First-principles data

compound & symmetry & system & experimental value & theory & remark & result \\
\hline
Sc$_{6}$PSb$_{5}$ & C2/m & lattice parameters set to Sc$_{6}$PAs$_{5}$ values & - & GGA-PBEsol & - & density of states N(E) averaged over approximately E$_{F}$ ± 0.4 eV 0.228 states/eV per atom \\
AgCuSe$_{6}$ & C2/m & - & - & rev-vdW-DF2 & - & volume per atom 24.3 Å3/atom \\
NaTaO$_{3}$ (sodium tantalate) & Pnma & at 3 GPa & NaTaO3 (perovskite, Pnma) at ambient pressure: band gap = 4.0 eV (powder, solid-state synthesis at 850 °C) & r²SCAN & - & calculated smallest direct gap 2.936 eV \\
Cu$_{2}$CrSe$_{4}$ & P-42m & - & - & rev-vdW-DF2 & - & lattice constant a 5.390 Å; c-axis lattice parameter 5.385 Å; ρ 5.252 g/cm3; mean NN distance 2.309 Å \\
Ru$_{2}$NiGe$_{2}$ & I4mm & - & - & r²SCAN & - & volume per atom 13.1 Å3/atom \\
SrCaRuH$_{6}$ & F-43m & - & - & HSE & - & volume per atom 11.2 Å3/atom \\
Ta$_{3}$CoNi$_{2}$Si$_{3}$ & P3m1 & - & - & SG4 & - & volume per atom 14.9 Å3/atom \\
Ti2Co3Al2 & R3m & - & - & r²SCAN & - & calculated electronic band gap 0.00 eV \\
La2P4O8BrCl & I4/mmm & - & - & MACE-MPA-0 (machine-learned potential) & - & heat of formation -1.50 eV atom⁻¹ \\
Mg$_{3}$Zn$_{3}$Se$_{5}$Te & P3m1 & - & - & GGA-PBEsol & - & bulk modulus 53 GPa \\
Sc$_{3}$Au$_{2}$Zn$_{4}$ & C2/m & - & - & r²SCAN & - & ρ 8.307 g/cm3; mean NN distance 2.656 Å; lattice constant a 9.892 Å; unit-cell parameter b 4.400 Å; c-axis lattice parameter 8.254 Å; conventional unit-cell parameter β 118.4 deg \\
C$_{16}$H$_{12}$N$_{8}$Se$_{2}$ & P-1 & - & - & r2SCAN+D3(BJ) & - & volume per atom 10.5 Å3/atom \\
Cu$_{4}$CoAl$_{5}$ & P4/mmm & - & - & SevenNet-0 (machine-learned potential) & doubtful: it relaxed to a cell whose proportions differ from the given one's by over 8% & volume per atom 13.1 Å3/atom \\
Ge$_{6}$SnSi$_{3}$C$_{6}$ & Pm & -1% (001) biaxial strain & - & rSCAN & - & calculated smallest direct gap 0.527 eV \\
MgSc$_{2}$S$_{4}$ (magnesium scandium sulfide) & R-3m & - & - & HSE06+D3 & - & bulk modulus 31 GPa \\
LaFe2Sn & P63/mmc & - & - & DFT-LDA & - & bulk modulus 89 GPa \\
Ru$_{5}$Rh & C2/m & +2.4% (001) biaxial strain & - & WC & - & density of states N(E) averaged over approximately E$_{F}$ ± 0.4 eV 0.951 states/eV per atom \\
GaAl$_{3}$Sb$_{4}$ & P-43m & - & - & GGA-PBEsol & without LO-TO splitting & highest-frequency Γ mode without LO–TO splitting 327 1/cm \\
Ti4GaAlN2 & P-6m2 & - & - & GGA-PBEsol & - & heat of formation -1.33 eV atom⁻¹ \\
Nb$_{5}$Ag & Cmmm & uniaxially strained by -1.6% along [001] & - & r²SCAN & - & lattice constant a 4.717 Å; unit-cell parameter b 13.59 Å; c-axis lattice parameter 3.317 Å; ρ 8.939 g/cm3; mean NN distance 2.786 Å; shortest bond length from Ag to its first coordination sphere 2.883 Å \\
Li$_{2}$AlGaSe$_{4}$ & I-4 & - & - & HSE & - & strong optical absorption onset E$_{onset}$ at 10 μm⁻¹ 4.182 eV; 589 nm reflectivity 15.59 %; n at 589 nm 2.305; Im(ñ) at 589 nm 0.000; n at 193 nm 2.831; Im(ñ) at 193 nm 1.472 \\
rutile-type iridium oxide & - & shear strain of +4.5% between the [110] and [001] directions & - & r²SCAN & - & mean NN distance 1.959 Å; shortest bond length from O to its first coordination sphere 1.957 Å; d$_{max}$ from O to its first coordination shell 2.009 Å \\
rammelsbergite (NiAs2) & Pnnm & +0.75% biaxial strain in the (001) plane & - & optB88-vdW & - & density of states N(E) averaged over approximately E$_{F}$ ± 0.2 eV 0.411 states/eV per atom \\
Ga$_{4}$AlBAs$_{4}$Sb$_{2}$ & Cm & - & - & r²SCAN & - & reciprocal of the direction-averaged inverse hole effective mass 0.132 m0 \\
ZnMnSi & P4/nmm & - & - & SevenNet-0 (machine-learned potential) & not the ground state & softest optical mode frequency at q = 0 (negative if unstable) 61.28 1/cm \\
Mn$_{4}$Pt$_{2}$LiCu & C222 & - & - & r²SCAN & - & ρ 10.14 g/cm3; mean NN distance 2.662 Å; lattice constant a 5.331 Å; unit-cell parameter b 7.838 Å; c-axis lattice parameter 5.334 Å; average nearest-neighbor distance at the 12-coordinate Li site 2.703 Å \\
Ta$_{3}$Ti$_{2}$W$_{3}$ & Immm & - & - & GGA-PBEsol & - & volume per atom 16.5 Å3/atom \\
Hf3Ti3CoSeS & P-6 & - & - & MACE-MPA-0 (machine-learned potential) & - & bulk modulus 138 GPa \\
V4Mo3Ir & P4/mmm & - & - & OFR2 & - & density of states N(E) averaged over approximately E$_{F}$ ± 0.2 eV 0.874 states/eV per atom \\
Co$_{4}$Cu$_{3}$Al & Cm & - & - & MACE-MPA-0 (machine-learned potential) & - & volume per atom 11.6 Å3/atom \\
LaZnGa & Imm2 & - & - & GGA-PBEsol & - & heat of formation -0.55 eV atom⁻¹ \\
Mg$_{3}$Zn$_{3}$S$_{2}$Se$_{4}$ & P3m1 & - & - & DFT-LDA & - & heat of formation -1.04 eV atom⁻¹ \\